{"formula": "free-standing (0001) film of 6 cation layers cut from hexagonal (P-3m1) La2O3", "case": "orientation given in the axes of a 3.9 × 3.9 × 6.1 Å cell, both faces clean", "xc": "r2SCAN+rVV10", "remark": "not checked against measurements", "surface stress along the cell's 3.93 Å edge (positive if tensile) [N/m]": 3.02, "surface stress perpendicular to the cell's 3.93 Å edge (positive if tensile) [N/m]": 3.01, "magnitude of the shear surface stress along the cell's 3.93 Å edge [N/m]": 0.01}